| compound | space group | case | theory | remark | result |
|---|---|---|---|---|---|
| GeH4 on rutile TiO2(110) with a fluorinated surface of 5.2 terminal and 5.2 bridging F per nm² | - | not dissociated, surface concentration 0.87E14 cm-2 | r2SCAN+rVV10 | the surface is metastable, as it has a lower form; at best metastable, as a reacted form is lower in r2SCAN+rVV10 | shortest nonbonded Ge···F distance between adsorbate Ge and surface F 3.14 Å; maximum change in Ge–H bond length upon adsorption 0.003 Å |
| bond scission in CCHCHCHC* yielding CCHCCHC* + H* on Si-terminated TiSi(210) (axes chosen so that b < c < a) | - | - | r2SCAN+rVV10//rev-vdW-DF2 | the same calculation in rev-vdW-DF2 missed its lab check | activation energy (Ea) relative to the adsorbed reactant state 1.21 eV |
| surface reaction CHC(CF3)O_ads → CC(CF3)O_ads + H_ads on single-crystal Ir(100) | - | - | RPBE//rev-vdW-DF2 | - | activation energy (Ea) relative to the adsorbed reactant state 0.88 eV |
| an extra Mg atom in amorphous La2Si2O7 | - | charge 0, mean over cells' lowest sites | r2SCAN | this method missed its lab check; a learned potential made the glass | shortest Mg–X distance (X = any atom) 2.00 Å |
| CH3OH(ads) → CH3O(ads) + H(ads) on Ru(10-15) with 2.2 nm⁻² of preadsorbed trimethylenemethane | - | 1.35 nm² cell, tmm: trimethylenemethane | rev-vdW-DF2 | not checked against measurements; the layer rearranges into a lower form than its reference; the layer has a lower arrangement that the search missed; the search may have missed a lower arrangement of the layer | reaction energy at infinite separation of the adsorbed species -0.89 eV |
| hexagonal La2O3 | P-3m1 | interstitial H next to interstitial O, charge +1, at a 6-fold site of O, C1 symmetry | PBEsol at r2SCAN's lattice | - | H–O bond length at the defect 0.992 Å; H···A distance (A = nearest acceptor faced by the defect H, here O) 1.997 Å; length of the defect's O-O bond 1.458 Å |
| gas-phase reaction MoH2Cp2 + SiH(NH2)3 → MoH3Cp + Si(NH2)3(cyclo[CHCHCHCHCH]) | - | second reactant: a molecular model of a hydride on nitride; surface modeled: silicon nitride | ωB97X-D3(BJ) | another of the model's groups binds in the highest saddle, which may lie too low | entropy of the singlet transition state relative to the separated reactants at 298 K and 1 bar -192.1 J/(mol K); ZPE contribution to ΔH‡ relative to the separated reactants on the singlet surface 4.6 kJ/mol |
| bare m-WO3(001) surface | - | ordered monolayer of the carboxylic acid C7HF5O2 (R-COOH → RCOO* + H*, R = pentafluorophenyl, H* on a surface anion), areal density 1.84 nm⁻², 1-molecule supercell | rev-vdW-DF2 | not checked against measurements; protons moved, so the layer isn't quite the equation's product | monolayer formation energy per molecule from the uncoated substrate and the vapor (negative values favorable) -1.46 eV; area-normalized reaction energy with respect to the uncoated substrate and the vapor (negative values favorable) -2.7 eV/nm² |
| amorphous phase of In-Ga-Zn-O with 2:1:2 cation stoichiometry | - | In atom (bonded to 4 O; 3.86 Å from the defect) at an O vacancy holding two H (charge 0; as two H on metals; the missing O was bonded to 3 In and 1 Zn; nearest metals In at 2.0 Å, Zn at 2.1 Å, In at 2.2 Å, In at 2.3 Å and Zn at 3.6 Å) | LAK on r2SCAN geometries | such values missed their lab check, which had only other elements; a learned potential made the glass | C_Q (e²qQ/h) of ¹¹⁵In -220 MHz |
| amorphous phase of In-Ga-Zn-O with 1:4:1 cation stoichiometry | - | O atom (bonded to 3 Ga; 2.23 Å from the defect) at interstitial H (charge +1; as a hydroxyl; nearest metals Ga at 2.4 Å, Ga at 2.4 Å, Zn at 2.4 Å, Ga at 2.8 Å and Zn at 3.1 Å) | HSE06 on r2SCAN geometries | such values missed their lab check; a learned potential made the glass; the sign means little, as η is near 1 | C_Q(¹⁷O) -3.93 MHz |
| gallium arsenide | F-43m | substitutional P on the Ga site at the Ga-core 90° Shockley partial, Burgers vector 1/6⟨112⟩, line along ⟨110⟩, glide plane (111), core structure: glide set, with the double-period reconstruction, one defect per 16.0 Å of line | r2SCAN | this method missed its lab check in Si | binding energy to the dislocation in charge state 0 (positive = attractive) 1.61 eV |
| amorphous InGaZnO4 with 6.9 OH per nm² | - | F atom (in F4Mo; bonded to Mo; accepting an H bond from O; one of 2 alike) of the adsorbed product of the step O-H* + O-MoF5* → (O)2MoF4* + HF (earlier: MoF6 binds at O-H and loses F as HF), coverage 0.86 per nm² | r2SCAN on r2SCAN+rVV10 geometries | one small patch, and a learned potential made the glass; the surface is metastable, as it has a lower form; the product may have lower forms; less sure, as electrons probably drifted into a level that the hole pulls down | atoms-in-molecules (AIM) charge on F with the core vacancy present and its charge counted 0.02 e; ΔN_Bader of the adsorbate (core-hole state minus ground state, overestimates charge transfer) 0.42 |
| OH⁻ attack on a Sc(OH)2(H2O)-OSc(OH)2(H2O) cluster representing Sc2O3 with Sc–O bond rupture in aqueous medium | - | 3 additional explicit water molecules, 1 M etchant, hydrolysis | ωB97M-V/SMD//B3LYP-D4 | this method missed its lab check; the change with temperature is unreliable; a lower path may exist; the metal has fewer neighbors than in many solids, so may react far more easily than its film; the metal may hold too few waters; ωB97M-V's barriers on metals are below measured ones; forms with a further bridge, which can be much lower, were left out | Gibbs free energy barrier at 80 °C (largest rise from the reactants or any preceding minimum) 40.4 kJ/mol |
| SiH2I2* → SiH2I* + I* on Br-precovered, Si-terminated NbSi2(10-12) (6.5 Br/nm²) | - | 1.53 nm² of surface per periodic cell | r2SCAN+rVV10//rev-vdW-DF2 | not checked against measurements; the surface itself rearranges; the layer rearranges into a higher form than its reference, and a lower one may exist | reaction energy at infinite separation of the adsorbed species 0.51 eV |
| HfO2 on Si(001) with an interfacial SiO2 layer | - | O atom (bonded to 3 Si at 1.84 to 1.85 Å; 4.8 Å from the defect's centre; 2.3 Å into the amorphous SiO2 from the Si/SiO2 interface at the channel's lower face) at an O vacancy (charge +2; 2.6 Å into the amorphous SiO2 from the SiO2/HfO2 interface nearest the channel's lower face) in a stack | HSE06 | one small model of the interface; includes a wider rearrangement of the stack; atoms move off their sites | O IAO charge (ground state) -0.82 e |
| nickel monoaluminide | Pm-3m | nickel-site vanadium | PBEsol on r2SCAN geometries | not checked against measurements | defect formation energy of dissolved V, chemical potentials fixed by bulk V and bulk Ni 1.88 eV |
| indium zinc oxide (amorphous, 5 In per 1 Zn) | - | In atom (with a share of the trapped electrons; neighbours O at 2.09, 2.12, 2.18 and 2.25 Å; nearest metal In at 2.94 Å; 1.93 Å from the defect) at an O vacancy with one H 2.8 Å away (charge -1; as H on metal; the missing O was bonded to 3 In; the metals nearest to the vacant site are In at 1.5 Å, In at 1.9 Å, In at 2.3 Å, In at 2.8 Å and In at 3.4 Å) | r2SCAN ΔSCF | not checked against measurements; a learned potential made the glass; metals trap two of the electrons, and in HSE06 such forms are almost never as stable as charge +1; without the cell's charged background, about 0.2 eV higher per unit of positive charge | In 3d BE shift vs. mean In BE of the defect-free film -0.22 eV |
| zinc-blende gallium phosphide | F-43m | H_i–O_P, charge 0, C3v symmetry, local vibrational mode: the highest of 4, mainly a stretch of Ga-H | PBEsol at r2SCAN's lattice | the cell may be too small | vibrational wavenumber in the harmonic approximation using a cell with 64 sites and a single k point 1969 cm^-1 |
| amorphous In-Ga oxide (In:Ga = 3:1) | - | O atom (bonded to 4 In; 3.56 Å from the defect) at an O vacancy (charge +2; the missing O was bonded to 3 In and 1 Ga; nearest metals In at 2.1 Å, In at 2.2 Å, In at 2.6 Å, Ga at 2.6 Å and In at 3.6 Å) | HSE06 on r2SCAN geometries | such values missed their lab check; a learned potential made the glass | C_Q(¹⁷O) 2.56 MHz |
| gaseous SiH2(PMe3) | - | name: dihydrido(trimethylphosphine)silicon | binary-encounter-Bethe (BEB) theory on G0W0 levels//ωB97X-D3(BJ) | this method missed its lab check | total electron ionization (EI) cross-section maximum 18.6 Å² |
| bond scission in AlH(CH3)2* to give AlH(CH3)* and CH3* on Al-terminated RuAl(100) with a pre-existing Ru adlayer of 22.3 atoms per nm² | - | 1.07 nm² of surface per periodic cell | harmonic transition-state theory on r2SCAN+rVV10//rev-vdW-DF2 | the same calculation in rev-vdW-DF2 missed its lab check on clean surfaces' barriers; a bond is so stretched that an adsorbate may be little more than its pieces; the program warned about an electronic state; the surface itself rearranges; the layer rearranges into a lower form than its reference; the layer has a lower arrangement that the search missed; the layer is metastable; further bonds break past the saddle | log10 of the site-normalized backward rate constant in s⁻¹ at unit coverages, 300 °C 8.3 |
| (2×1) O overlayer of 0.5 ML coverage on Mo(110), O in threefold hollows | - | one impact of a neutral 35 eV Ar atom, incidence 0° from the normal, target 0.1 Å from the outermost atom, O, straight path 0.10 Å from O elevated 1.1 Å above the top and 1.65 Å from Mo at the top, T_slab = 0 K, depth counted down from the host's highest atom, negative above | r2SCAN molecular dynamics | one trajectory, not a mean | kinetic energy (KE) of the substrate atoms at a simulation time of 73.2 fs 14.40 eV; kinetic energy (KE) of the substrate atoms at a simulation time of 91.4 fs 13.33 eV; kinetic energy (KE) of the substrate atoms at a simulation time of 109.5 fs 8.30 eV; kinetic energy (KE) of the substrate atoms at a simulation time of 127.5 fs 8.29 eV; kinetic energy (KE) of the substrate atoms at a simulation time of 169.4 fs 11.48 eV; kinetic energy (KE) of the substrate atoms at a simulation time of 336.1 fs 7.56 eV |
| 4H-silicon carbide | - | N_i–N_i, 4H polytype, charge -2, on the C site with 4 Si at 1.88 to 1.90 Å, atom: N with 1 C at 1.44 Å and 2 Si at 1.67 to 1.75 Å, part of the defect | r2SCAN | - | N Bader charge q (ground state) -1.93 e |
| amorphous phase of In-Ga-Zn-O with 1:1:2 cation stoichiometry | - | O atom (neighbours Zn at 1.95 Å (which has 4 O), Ga at 1.98 Å (5 O), Zn at 2.08 Å (4 O), In at 2.48 Å (6 O)), quenched sample no. 6, free of defects, convolved with a 1 eV broadening function, energies calibrated on the observed peak of ZnO | r2SCAN with half a core hole | not checked against measurements; a learned potential made the glass | maximum cross-section σ_max of the 1st of 2 O K-edge absorption peaks 1.25 Mb; O K-edge XANES peak height (absolute cross section, 2nd of 2 peaks) 0.47 Mb |